Simulation summary

According to r2SCAN, antiperovskite Mn3IrN in Pm-3m, #221 has an ε″ (interband, 0.5 eV) of 51, an ε″ (interband, 0.75 eV) of 44, an ε″ (interband, 1 eV) of 34, an ε″ (interband, 1.25 eV) of 32, an ε″ (interband, 1.5 eV) of 29 and an ε″ (interband, 2 eV) of 23.
At the r2SCAN level, Mg3Hf2Ni2 in Cmmm, #65 shows an ε″ (interband, 3 eV) of 13 and an ε″ (interband, 5 eV) of 5.3.
At the r2SCAN level, SrCa12Ag6 in Im-3, #204 shows an ε″ (interband, 0.5 eV) of 78, an ε″ (interband, 0.75 eV) of 57, an ε″ (interband, 1 eV) of 28, an ε″ (interband, 1.25 eV) of 13, an ε″ (interband, 1.5 eV) of 11 and an ε″ (interband, 2 eV) of 5.4.
At the r2SCAN level, Heusler ScPd2Pb shows an ε″ (interband, 0.5 eV) of 57, an ε″ (interband, 0.75 eV) of 34, an ε″ (interband, 1 eV) of 13, an ε″ (interband, 1.25 eV) of 13, an ε″ (interband, 1.5 eV) of 32 and an ε″ (interband, 2 eV) of 9.7.
According to r2SCAN, Ni2ZnSi2 in P-3m1 has an ε″ (interband, 3 eV) of 13 and an ε″ (interband, 5 eV) of 12.
According to r2SCAN, CuNb2Te4 in C2/m, #12 has an ε″ (interband, 0.5 eV) of 37, an ε″ (interband, 0.75 eV) of 19, an ε″ (interband, 1 eV) of 12, an ε″ (interband, 1.25 eV) of 12, an ε″ (interband, 1.5 eV) of 12 and an ε″ (interband, 2 eV) of 12.
At the r2SCAN+rVV10 level, SbTeSe4 in P2/m shows an ε″ (interband, 0.5 eV) of 11, an ε″ (interband, 0.75 eV) of 15, an ε″ (interband, 1 eV) of 3.1, an ε″ (interband, 1.25 eV) of 3.9, an ε″ (interband, 1.5 eV) of 5.4 and an ε″ (interband, 2 eV) of 13.
At the r2SCAN level, Y2NiTe in Cmcm shows an ε″ (interband, 3 eV) of 8.5 and an ε″ (interband, 5 eV) of 8.1.